Calculated properties

According to r2SCAN+rVV10//rev-vdW-DF2, SiHCl$_3$* → SiCl$_3$* + H* on Ni/Si-terminated NiSi(111) (remark: not checked against measurements) has a reaction energy (each species adsorbed separately) of -1.50 eV.
According to optB88-vdW//rev-vdW-DF2, the reaction CH3CCC(CH3)O* → CH3CCCCH3* + O* on Mo(110) (remark: not checked against measurements) has a reaction energy (each species adsorbed separately) of -1.40 eV.
According to rev-vdW-DF2, the reaction Al(CH3)Cl* → AlCl* + CH3* on Al/Sc-terminated Al3Sc(111) (remark: this method puts whole depositions too far uphill) has a reaction energy (each species adsorbed separately) of 0.38 eV.
At the r2SCAN+rVV10//rev-vdW-DF2 level, the surface reaction HCl(ads) → Cl(ads) + H(ads) on Si-terminated C49-phase TiSi$_2$(021) (a < c < b setting) (remark: not checked against measurements) shows a reaction energy (each species adsorbed separately) of -1.87 eV.
At the rev-vdW-DF2 level, the elementary step CHCHCHCHCHCO* + O* → CCHCHCHCHCO* + OH* on Rh(111) (remark: not checked against measurements) shows a reaction energy (each species adsorbed separately) of 0.06 eV.
At the RPBE//r2SCAN+rVV10 level, the reaction Ti(NMe2)4 → Ti(NMe2)3* + NMe2* (dissociative adsorption) on Ru(0001), with a quarter layer of O in hcp hollows (2×2) (1.01 nm² cell) (remark: not checked against measurements; other bonds change too) shows a reaction energy (from the separated reactants to the product) of 1.26 eV.
At the r2SCAN+rVV10//rev-vdW-DF2 level, the reaction Co(tmeda)(C2H5)Cl* → Co(tmeda)Cl* + C2H5* on Al/Co-terminated CoAl(110) (tmeda: tetramethylethylenediamine) (remark: this method puts whole depositions too far uphill; the energy of spin polarization is rev-vdW-DF2's; the program warned about an electronic state; the slab's lower magnetic state isn't used) shows a reaction energy (each species adsorbed separately) of -1.02 eV.
According to optB88-vdW//rev-vdW-DF2, the reaction (EtCp)* + O* → cyclo[C(CHCH3)CHCHCHCH]* + OH* on Co(0001) (remark: not checked against measurements) has a reaction energy (each species adsorbed separately) of 0.14 eV.
According to r2SCAN+rVV10//rev-vdW-DF2, the reaction Sc(CH3NC(CH3)NCH2)(Me-amd)2* → Sc(Me-amd)2* + CH3NC(CH3)NCH2* on Sc/Si-terminated ScSi(010) (axes c < a < b) (Me-amd: N,N'-dimethylacetamidinate) (remark: this method puts whole depositions too far uphill; the program warned about an electronic state) has a reaction energy (each species adsorbed separately) of -0.25 eV.
At the r2SCAN+rVV10//rev-vdW-DF2 level, the reaction Ir(acac)(CO)2* → Ir(CH3C(O)CHC(CH2)O)(CO)2* + H* on Al/Ir-terminated IrAl(110) (acac: acetylacetonate) (remark: this method puts whole depositions too far uphill) shows a reaction energy (each species adsorbed separately) of -0.60 eV.
At the r2SCAN+rVV10//rev-vdW-DF2 level, CH$_2$CH(ads) → CH$_2$C(ads) + H(ads) on Si-terminated Mo$_5$Si$_3$(110) (remark: not checked against measurements) shows a reaction energy (each species adsorbed separately) of -0.33 eV.
At the rev-vdW-DF2 level, acetylacetonate release AlH(acac)* → AlH* + acac* on copper (111) (acac: acetylacetonate) (remark: this method puts whole depositions too far uphill) shows a reaction energy (each species adsorbed separately) of 2.05 eV.